DFT results

SevenNet-0+D3(BJ) (machine-learned potential) gives tricalcium aluminate (I4/mmm) a G_Hill of 68.25 GPa, an E_Hill of 174.2 GPa, an elastic stiffness c11 of 195.5 GPa, an elastic stiffness c12 of 147.6 GPa, an elastic stiffness c13 of 57.17 GPa and an elastic stiffness c33 of 255.8 GPa. As measured, Ca3Al2O6 (Pa-3) has a Young's modulus of 145 GPa.
PBEsol gives a S-for-P substitution in ordered AlP0.2Sb0.8 (Cm) (on 1 of 5 sublattice sites) a substitution energy E_sub of 0.10 eV.
HSE06 predicts that a Co-for-Rh substitution in Y2Ir3Rh (R-3m) (on 1 of 4 sublattice sites) (remark: doubtful: it includes the strain energy of another functional's geometry) has a substitution energy E_sub of 1.62 eV.
OFR2 predicts that TaCo2Al (Fm-3m) (remark: doubtful: it includes the strain energy of another functional's geometry) has an E_f of -0.51 eV atom⁻¹.
LDA predicts that alpha-magnesium chloride (R-3m) (remark: doubtful: it relaxed to a cell whose proportions differ from the given one's by over 8%) has a hole effective mass m_h* harmonically averaged over directions of 0.879 mₑ.
PBEsol predicts that a neutral Pd-on-La antisite in LaPd7 (Fm-3m) (32-atom cell) (remark: doubtful) has a density of states within about 0.4 eV of the Fermi energy of 1.284 states/eV per atom.
TASK gives tetragonal strontium tungstate a computed maximum gap around the Fermi energy of 5.680 eV and a computed electronic gap between occupied and empty levels of 5.680 eV.
r2SCAN predicts that an Al-for-Ga substitution in Y2Ir3Ga (R-3m) (on 1 of 4 sublattice sites) has a substitution energy E_sub of -0.53 eV.
PBEsol predicts that Se substituting for Cl in Rb2TcCl6 (Fm-3m) (1 in 24) has a density of states within about 0.4 eV of the Fermi energy of 0.745 states/eV per atom.
r2SCAN predicts that a neutral F interstitial in SrSbAsO6 (P312) (27-atom cell, from the pure elements) has an E_form of 0.03 eV.
PBEsol gives Ir substituting for Co (next to 4 Sc and 4 Zr) in Sc2ZrCo3 (P-3m1) (1 in 18) a spin polarization P close to the Fermi level of 15.08 %.
PBEsol predicts that the (010) BaCuCrTe3 surface (P21/m) (4.2 Å thick film) has an electron affinity (EA) of 4.28 eV.